## amorphous Ga-Zn-O with Ga:Zn = 5:1, Ga atom (bonded to 4 O at 1.81 to 2.02 Å), pristine, quenched model 8
LAK on r2SCAN geometries results
remark: such values missed their lab check; a learned potential made the glass
quadrupole coupling C_Q of ⁷¹Ga: 39.2 MHz

## In_Si in Ti5Si3(0001) (top surface layer, Si/Ti-terminated), structural relaxation displaces indium from the site
rev-vdW-DF2 results
height of In above the clean surface's top atoms: 0.80 Å
displacement of In from the lattice site: 0.82 Å
distance from In to the nearest Ti: 2.85 Å
Bader charge of In: -0.65 e
largest displacement of a host atom: 0.32 Å

## a-Hf2Si2O5N2, reaction Si-N + HCl → Si-Cl + H-N of one molecule with one Si-N bond, one 1.75 Å Si-N bond singled out for a low TS, attacked Si center bearing 2 O and 2 N, outgoing N attached to 3 Si with its other bonds 110° and 120° from the one that breaks
r2SCAN on r2SCAN+rVV10 geometries results
remark: the same calculation in r2SCAN+rVV10 missed its lab check on reaction energies; a learned potential made the glass; other bonds change too; the search is unsure in glasses with a metal; the attacked bond doesn't fully break
reaction energy (from the free gas and the empty glass, negative if favourable): 0.80 eV

## otherwise H-covered Ge(001)-2×1, reaction NH3(g) → NH2* + H* (dissociative adsorption; NH2 goes to the Ge atom and H to the Sn atom) at the two atoms of one dimer (bare Ge and bare Sn), 2.56 nm² cell
r2SCAN+rVV10 results
N-Ge distance at the transition state (a bond that the reaction forms): 1.95 Å
H-Sn distance at the transition state (a bond that the reaction forms): 1.91 Å
N-H distance at the transition state (a bond that the reaction breaks): 1.64 Å
lower bound on the transition state's imaginary frequency: 1100 cm-1

## GaN(0001) with 75% of the surface Ga atoms terminated by OH and 25% by H2O, etch step *Ga + *OH + HCl(g) + H2O(g) → *Ga-Cl + H2O(g) + H2O(g) (HCl turning OH into H2O, with H2O as the proton's relay), A = 1.05 nm² per surface cell
transition-state theory on rev-vdW-DF2//r2SCAN+rVV10 results
remark: not checked against measurements; a barrierless path may exist; the polar slab has an unscreened field; the products lie above the transition state; the saddle may be that of another motion; the surface is metastable, as it has a lower form
log10 of the rate constant of crossing the barrier in s⁻¹ (from an intermediate, 25 °C): 2.6
log10 of the rate constant of crossing the barrier in s⁻¹ (from an intermediate, 250 °C): 7.2
log10 of the rate constant of crossing the barrier in s⁻¹ (from an intermediate, 600 °C): 9.6

## hafnium orthosilicate (I4_1/amd), complex formed by a Si-on-Hf antisite defect and a Ti dopant on a Hf site, charge -1, spin 1/2, about Cs symmetry, nucleus: Hf with 8 O at 2.13 to 2.33 Å, 3.47 Å from the atom with the most spin
r2SCAN on HSE06 geometries results
remark: hardly checked against measurements for such a metal; the isotropic part lacks core polarization
isotropic ¹⁷⁷Hf hyperfine coupling a: 13.0 MHz
axial ¹⁷⁷Hf hyperfine coupling b (A∥ = a + 2b): 0.44 MHz

## SiICH3* → SiCH3* + I* on C49 TiSi2(021) (Si-terminated, a < c < b setting)
rev-vdW-DF2 results
remark: not checked against measurements
reaction energy (each species adsorbed separately): -0.79 eV

## Cl occupying the oxygen site in amorphous 2:3:1 In-Ga-Zn oxide, O site originally coordinated by two Ga at 1.94 and 2.06 Å and two In at 2.23 and 2.37 Å
HISS results
remark: a learned potential made the glass; not checked against measurements; one site in one model
Fermi level, counted upwards from the conduction band minimum, at which the ion takes two electrons and parts into a neutral O vacancy and a distant ion (charge +1): 0.52 eV

## gas-phase ligand exchange Rh(hfac)(CO)2 + SiH2Cl2 → RhH(CO)2 + SiHCl2OC(CF3)(CHC(CF3)(O)), hfac: hexafluoroacetylacetonate
ωB97M-V//ωB97X-D3(BJ) results
Eckart tunneling factor at the highest transition state (100 °C): 1
Eckart tunneling factor at the highest transition state (200 °C): 1
Eckart tunneling factor at the highest transition state (300 °C): 1
Eckart tunneling factor at the highest transition state (400 °C): 1

## c-boron monoarsenide, S diffusing interstitially, path: the lowest for long-range travel, charge 0
PBEsol results
remark: an unconfirmed saddle; not checked against measurements
lowest principal value of the saddle's elastic dipole less the ground state's orientation average (positive if it expands the crystal): -12.8 eV
middle principal value of the saddle's elastic dipole less the ground state's orientation average (positive if it expands the crystal): 4.2 eV
highest principal value of the saddle's elastic dipole less the ground state's orientation average (positive if it expands the crystal): 15.6 eV

## Sc-substituted polar orthorhombic Hf0.75Zr0.25O2 with Sc on 12.5% of cation sites and 3.12% of the O sites vacant to compensate it, unstressed, one Hf21Zr7Sc4O62 special quasi-random structure, single-domain, long axis labelled 1, positive 3 along the polarization relative to the fluorite parent phase
r²SCAN results
remark: not checked against measurements; functionals disagree widely
piezoelectric constant d33: -0.4 pm/V
piezoelectric constant d33,f of a clamped film (along c): -1.39 pm/V

## elemental silicon, complex formed by As at a substitutional site and N at an interstitial site, net magnetization 1 μB (q = +1), 0 μB (q = 0)
r²SCAN results
remark: one charge is never the lowest (negative U); one charge would lose its carrier to a band; such barriers missed their lab check, and real ones can be far lower
classical capture barrier from the configuration-coordinate curves (hole capture at charge 0): 0.14 eV

## clean Re(0001), reaction TiCl4 → TiCl3* + Cl* (dissociative adsorption), lateral cell area of 1.05 nm²
rev-vdW-DF2//r2SCAN+rVV10 results
remark: not checked against measurements
adsorption energy before reaction (negative if bound): -2.68 eV
reaction energy (from the separated reactants to the product, at the best site found): -2.60 eV

## amorphous In-Ga-O with In:Ga = 2:1, O atom (neighbours Ga at 1.95 Å (which has 5 O), In at 2.13 Å (6 O), In at 2.16 Å (6 O), In at 2.22 Å (6 O)), no defects, quench #7, broadening = 1 eV, energy calibrated to expt. ZnO peak
r2SCAN with half a core hole results
remark: such values missed their lab check; a learned potential made the glass
onset of the O K-edge absorption (where the cross-section reaches 0.25 Mb): 531.74 eV
centroid of the O K-edge absorption (over 528 to 548 eV): 538.91 eV
peak energy of the O K-edge absorption (1st of 3 peaks): 534.8 eV
peak energy of the O K-edge absorption (2nd of 3 peaks): 538.1 eV
peak energy of the O K-edge absorption (3rd of 3 peaks): 541.5 eV

## reaction AlH3(N(CH3)3)* → AlH2(N(CH3)3)* + H* on Al-terminated γ-TiAl(110) precovered with 7.3 Br per nm², lateral cell area: 1.37 nm²
harmonic transition-state theory on rev-vdW-DF2 results
remark: this method missed its lab check on clean surfaces' barriers; the layer has a lower arrangement that the search missed; the surface itself rearranges; counts from the reactant's rearranged layer; the top may be too high, as its layer is in a higher form than the reactant's; may include a further rebuilding of the surface; any barrier to entering the layer is left out; may be too fast, as any rise to the separated fragments isn't counted
log10 of the reaction probability per collision from the gas (300 °C, if the layer doesn't block it): 0.0

## monoclinic zirconium oxide (P2_1/c), complex formed by a Ca dopant on a Zr site and a N dopant on an O site, lowest-energy configuration for each charge state
r²SCAN results
remark: the supercell may bias an open shell's anisotropy; not checked against measurements
slope of the formation energy with tensile biaxial strain in the (001) plane (charge +1, Fermi level at the valence band top): -139 meV/%
slope of the formation energy with tensile strain under uniaxial stress along [100] (charge +1, Fermi level at the valence band top): -78 meV/%

## clean Rh(111), ordered monolayer of the carboxylic acid C5H10O2 (R-COOH → RCOO* + ½ H2, R = butyl), 4.6 molecules/nm², 2 per cell
BEEF-vdW on rev-vdW-DF2 geometries results
remark: not checked against measurements
reaction energy per molecule (from the uncoated surface and the gas, negative if favourable): -0.76 eV
work function of the uncoated surface: 5.36 eV

## Hf0.5Zr0.5O2:(Al,Mo) in the polar Pca2₁ phase, on 12.5% and 6.25% of cation sites respectively, 0 GPa, Hf13Zr13Al4Mo2O64 quasirandom supercell, single configuration
r2SCAN+rVV10 results
mean Bader charge of Al: 2.59 e
mean Bader charge of Hf: 2.73 e
mean Bader charge of Zr: 2.69 e
mean Bader charge of Mo: 2.85 e
mean Bader charge of O: -1.35 e

## cleavage of the Si-O bond of Si(CH3)2-O by HF2⁻ in aqueous solution, ring Si(CH3)2O(SiH2O)2 (cluster model of a low-k organosilicate), 1 M etchant, 3 more waters treated explicitly, associative channel
ωB97M-V/SMD//B3LYP-D4 results
remark: this method missed its lab check
gas-phase electronic part of the Gibbs energy barrier at 25 °C: -8.8 kJ/mol
continuum solvation part of the Gibbs energy barrier at 25 °C: 37.2 kJ/mol
zero-point part of the Gibbs energy barrier at 25 °C: 8.2 kJ/mol
thermal enthalpy part of the Gibbs energy barrier at 25 °C: 2.8 kJ/mol
entropic (-TΔS) part of the Gibbs energy barrier at 25 °C: 47.6 kJ/mol

## clean Cu(111), Al atom (in C4H10AlO; bonded to O and C, and to 3 Cu of the surface) of the adsorbed product of the step AlMe2(OiPr) → AlMe(OiPr)* + Me*, at a coverage of 1.14/nm²
RPBE ΔSCF on r2SCAN+rVV10 geometries results
remark: not checked against measurements; the product may have lower forms
core-level Al 2p3/2 binding-energy shift (relative to Al bonded to O and 2 C in gaseous AlMe2(OiPr), after adding the adsorbate-free surface's work function): -1.85 eV

## aqueous-phase scission of the germanium–oxygen bond in Ge(OH)3-OGe(OH)3 (a molecular model for GeO2) by HF, 1 extra explicit H2O, 1 M etchant, associative mechanism
ωB97M-V/SMD//B3LYP-D4 results
remark: this method missed its lab check; the change with temperature is unreliable
Gibbs energy barrier at 80 °C (largest rise from the reactants or any minimum reached first): 45.3 kJ/mol
log10 of the Eyring rate per bond in s⁻¹ (80 °C, 1 mol/L of etchant): 6.2

## Re-for-Ta substitution in amorphous Ta39Al14N47, site average
r²SCAN results
remark: not checked against measurements; a learned potential made the glass; some hops don't start from their lowest state; sites were chosen for an easy hop of the host's atom
binding energy to a neighbouring Ta vacancy (positive if they attract): -0.38 eV
barrier to hop into a neighbouring Ta vacancy: 1.19 eV
activation energy of the vacancy hop relative to Ta's own (barrier difference less binding): 0.09 eV

## initially clean Al(110) surface with Cl at a coverage of 4.4 × 10¹⁴ cm⁻², recoil ejection of AlCl from the surface, kick along the outward normal to the group fragment of 1 Al and 1 Cl as a whole with ligands that it shared with its neighbours, which has 7 Al-Al, 1 Al-Cl and 1 Cl-Al bonds to the surface and whose Al lies 2.12 Å below the highest atom, 0.90 nm² cell at 0 K, one trajectory after a recoil of 3.208 eV
r2SCAN molecular dynamics results
force pulling the fragment of 1 Al and 1 Cl back (at 17.05 fs): 2.33 eV/Å
force pulling the fragment of 1 Al and 1 Cl back (at 40.2 fs): 0.85 eV/Å
force pulling the fragment of 1 Al and 1 Cl back (at 64.8 fs): 0.04 eV/Å
force pulling the fragment of 1 Al and 1 Cl back (at 89.43 fs): 0.40 eV/Å
force pulling the fragment of 1 Al and 1 Cl back (at 116.7 fs): 0.54 eV/Å
force pulling the fragment of 1 Al and 1 Cl back (at 147.87 fs): 0.61 eV/Å

## layered hexagonal (flat-constrained) Al0.75Sc0.25N anion-doped with O on 6.25% of anion sites and charge-compensated by vacancies on 2.08% of cation sites, in-plane cell vectors of the wurtzite phase's (0001) plane scaled by -3% biaxial strain, one special quasi-random Al35Sc12N45O3 cell
LDA results
remark: not checked against measurements
lattice constant a: 3.107 Å
lattice constant c: 4.556 Å

## pre-reaction complex of the gas-phase reaction Si(OCH3)3(CH2CH2CH3) + SiCl(OSiH3)3 → SiCl(OCH3)2(CH2CH2CH3) + Si(OCH3)(OSiH3)3, singlet; second reactant: a molecular model of a chloride; surface modeled: silica
ωB97X-D3(BJ) results
Si-O distance (bond that the reaction forms): 3.33 Å
Si-O Mayer bond order (bond that the reaction forms): 0.00

## a shorted capacitor of polar (Pca21) Hf0.5Zr0.5O2 (001) between Ti-ended TiN(111) electrodes, 8 cation planes thick, ordered alloy, rock-salt TiN strained to fit the film, abrupt single-domain model, polarization counted from cubic fluorite, with 1/2 O removed and 1/2 N added for each outermost cation at its top interface, polarized away from the top interface
TASK on r2SCAN+rVV10 geometries results
remark: not checked against measurements; the film became distorted at an interface
out-of-plane electric field in the film (negative if it opposes the polarization): -4.7 MV/cm

## bixbyite indium sesquioxide (Ia-3), complex formed by a N dopant on an O site and an In vacancy defect, 6-coordinate In site, mean In–O bond length 2.19 Å, spin-only moments 1 μB (charge +1) and 2 μB (charge 0), charge +1 in a higher-lying local minimum
HISS results
remark: one charge is never the lowest (negative U); such barriers missed their lab check, and real ones can be far lower
classical capture barrier from the configuration-coordinate curves (electron capture at charge +1): 0.03 eV
Marcus capture barrier (electron capture at charge +1): 0.02 eV

## interstitial H near the interface of SiO2 on the polar faces of GaN, 1.5 Å into the amorphous SiO2 from interface 1, the Ga face, (0001), of GaN against SiO2, bonded to 1 O at charge +1, bonded to 1 Ga at charge -1
HSE06 results
remark: one site in one model; a metastable level; the H stays a proton, with its electrons on the stack's own atoms; this method missed its lab check
transition level above valence band of amorphous SiO2 (0/-1): 3.16 eV
transition level below conduction band of amorphous SiO2 (0/-1): 4.31 eV

## O vacancy plus H close to the interface between orthorhombic-phase Hf0.5Zr0.5O2(100) and amorphous SiO2, 3.0 Å deep in the o-phase Hf0.5Zr0.5O2, relative to interface 1
HSE06 results
remark: one site in one model; not checked against measurements
binding energy (positive if bound) relative to a free H atom (charge +1 before and after): 3.60 eV
binding energy (positive if bound) relative to a free H atom (charge 0 before and after): 2.78 eV

## reaction SiH4* + F* → SiH3* + HF* on Si-terminated Mo3Si(110) precovered with 17.7 F per nm², lateral cell area: 1.35 nm²
harmonic transition-state theory on r2SCAN+rVV10//rev-vdW-DF2 results
remark: the same calculation in rev-vdW-DF2 missed its lab check on clean surfaces' barriers; the surface itself rearranges; it may split as it lands; the layer rearranges into a higher form than its reference, and a lower one may exist; only an estimate, as no saddle converged
log10 of the forward rate constant in s⁻¹ (200 °C, per site at unit coverages): -16.7
log10 of the forward rate constant in s⁻¹ (300 °C, per site at unit coverages): -11.7
log10 of the forward rate constant in s⁻¹ (400 °C, per site at unit coverages): -8.1

## amorphous In-Zn-O with In:Zn = 1:1, Zn atom (bonded to 4 O at 1.95 to 2.00 Å) (the lower in coupling of 2 such), pristine, quenched model 7
r2SCAN with semicore states results
remark: such values missed their lab check; a learned potential made the glass
quadrupole coupling C_Q of ⁶⁷Zn: -9.8 MHz

## diamond-cubic Ge (Fd-3m), Zr on Ge's site, neutral, Zr relaxed off the site
r2SCAN + T-matrix results
remark: not checked against measurements
lowest resonant phonon-scattering frequency (sharp or broad, from the scattering phase shifts): 2.2 THz